Simulation summary

Calculations on bromine interstitial migration in cubic BN [F4̄3m, No. 216] (path: the lowest for long-range travel, charge -1) with r2SCAN meta-GGA (remark: a rival form or path lies close; it may have changed its form; not checked against measurements) yield an activation energy for migration in the most favorable orientation, (001) biaxial strain of -2% of 4.505 eV and a lowest migration barrier over all orientations with uniaxial stress along [110] giving -1% strain of 4.287 eV.